rock-salt SnSe (space group Fm-3m)
functional: TM
computed E_LUMO − E_HOMO: 0.127 eV

NaBa2RuO6, (110)-cut slab, ~12 Å thick, outermost O replaced by N
functional: HSE06 hybrid DFT
remark: doubtful
computed VBM–CBM gap: 0.64 eV

LaNb2Al4(100) (space group I4/mmm), d_slab = 14.0 Å
functional: r2SCAN meta-GGA
electronic DOS in a window of about ±0.2 eV centered on the Fermi energy: 0.656 states/eV per atom

Ti4SnBiN2 (space group P-6m2)
functional: DFT (PBEsol)
cell volume per atom: 14.6 A^3/atom

Hf3Rh2PdGaAl2 (space group Amm2), (010) surface, 6.2 Å film
functional: PET-MAD-S 1.6 (machine-learned potential)
surface formation energy: 2.28 J/m²

Hf5SnSb2 (space group I4/mcm)
functional: SevenNet-l3i5 (machine-learned potential)
remark: without LO-TO splitting
highest Γ-point phonon frequency: 210 1/cm

Zr2Ge(101) (space group I4/mcm), d_slab = 6.2 Å
functional: r2SCAN meta-GGA
surface formation energy: 1.95 J/m²

AgCuAl (space group P21/m), (010) surface, 11.0 Å film
functional: vdW-DF-C09
remark: doubtful
electron work function: 4.60 eV

ordered RuGe0.125Si0.875 (space group P4/mmm), neutral Ru vacancy (next to 8 Si), 32-site supercell
functional: optB88-vdW
electronic DOS in a window of about ±0.4 eV centered on the Fermi energy: 0.263 states/eV per atom

Ba2CaF6(010) (space group Immm), d_slab = 11.9 Å
functional: r2SCAN meta-GGA
mean distance to the closest neighbouring atom: 2.360 Å
slab thickness between the outermost nuclei: 11.79 Å
shortest interatomic distance: 2.168 Å

MgZn4S4Te (space group R3m)
functional: r2SCAN meta-GGA
CBM effective mass: 0.19 m0

SrCaAu2Zn2 (space group P-3m1)
functional: HSE12s
computed VBM–CBM gap: 0.00 eV

In2Ga2STe3 (space group R3m)
functional: DFT (PBEsol)
electronic DOS in a window of about ±0.4 eV centered on the Fermi energy: 0.398 states/eV per atom

Ta8Rh (space group I4/mmm)
functional: HSE06 hybrid DFT
electronic DOS in a window of about ±0.4 eV centered on the Fermi energy: 0.735 states/eV per atom

La2Hf2O5Se2 (space group I4/mmm)
functional: MACE-MPA-0 (machine-learned potential)
E_form: -3.25 eV/atom

YNbAsO(100) (space group P4/nmm), d_slab = 3.9 Å
functional: DFT (PBEsol)
computed VBM–CBM gap: 0.00 eV

HPbSeBr (space group C2/m), neutral Pb vacancy, 24-atom cell
functional: r²SCAN+rVV10
mean outward relaxation of the nearest neighbours around the defect: 0.464 Å
largest atomic shift in the host crystal: 2.202 Å

Sr2Sc2O5(001) (space group C2/m), d_slab = 11.1 Å
functional: HSE06 hybrid DFT
remark: doubtful: the cells may differ in a second way, such as a distortion that only some of them made, so their differences needn't come from the stated change
surface formation energy: 1.01 J/m²

half-Heusler TiFeTe
functional: CAM-B3LYP
computed widest DOS gap near the Fermi level EF: 4.499 eV
computed E_LUMO − E_HOMO: 4.499 eV

NbRh(101) (space group P4/mmm), d_slab = 11.4 Å
functional: DFT (PBEsol)
remark: doubtful: the cells may differ in a second way, such as a distortion that only some of them made, so their differences needn't come from the stated change
electron work function: 4.35 eV

Pt4NiAu (space group P4/mmm), neutral Pt vacancy (next to 4 Ni and 8 Pt), 24-site supercell
functional: DFT (PBEsol)
electronic DOS in a window of about ±0.4 eV centered on the Fermi energy: 1.261 states/eV per atom
spin polarization around the Fermi energy: -12.21 %
total magnetic moment per cell: 3.549 μB
maximum local spin moment: 0.552 μB

Ti3S4Te2 (space group C2/m)
functional: rVV10
electronic DOS in a window of about ±0.4 eV centered on the Fermi energy: 0.429 states/eV per atom
Hill-averaged shear modulus GH: 18.72 GPa
Young's modulus (Voigt–Reuss–Hill average): 46.44 GPa
polycrystalline Poisson's ratio ν (Hill average): 0.241

Ba5AgZn4 (space group P4/mmm), (110) surface, 11.3 Å film
functional: PET-OMat-S (machine-learned potential)
surface formation energy: 0.31 J/m²

Ti4PdS8 (space group I-4m2), neutral Pd-on-Ti antisite, 26-atom cell, from the pure elements
functional: r²SCAN+SOC
formation enthalpy: 3.78 eV

RbNaHgF6(11-20) (space group P312), d_slab = 8.8 Å
functional: r2SCAN meta-GGA
electron affinity (EA): 7.77 eV

TiMnGa4 (space group P4/mmm), Hf substitutional on Ti, 1 out of 4
functional: r2SCAN meta-GGA
electronic DOS in a window of about ±0.4 eV centered on the Fermi energy: 0.265 states/eV per atom

Sr3ZnIn (space group Cmcm)
functional: PET-OMat-S (machine-learned potential)
Hill-averaged shear modulus GH: 14.01 GPa
Young's modulus (Voigt–Reuss–Hill average): 33.86 GPa
polycrystalline Poisson's ratio ν (Hill average): 0.208
longitudinal acoustic velocity (polycrystalline average): 3.083 km s⁻¹
transverse sound velocity vt of the polycrystalline aggregate: 1.871 km s⁻¹
θD from the mean sound velocity: 185.1 K

Rb2SrSn2Se4(100) (space group C2/m), d_slab = 7.9 Å
functional: LAK
remark: doubtful: it includes the strain energy of another functional's geometry
surface formation energy: 0.15 J/m²

Nb3Se5 (space group P1), Cl substitutional on Se (site 4 of 10), 1 out of 30
functional: r²SCAN+D3(BJ)
remark: doubtful: it includes the strain energy of another functional's geometry
energy of substitution: 0.34 eV

SrCu2AsSb (space group P4/nmm), Sn substituting for Sb, 1 in 8
functional: r2SCAN meta-GGA
electronic DOS in a window of about ±0.4 eV centered on the Fermi energy: 0.341 states/eV per atom

Li2IrSi3 (space group P63/mmc)
functional: DFT (PBEsol)
remark: without LO-TO splitting
highest Γ-point phonon frequency: 539 1/cm

Ni4CuAl3 (space group P4/mmm), (110) surface, 10.2 Å film
functional: mBEEF
remark: doubtful: it includes the strain energy of another functional's geometry
surface formation energy: 1.80 J/m²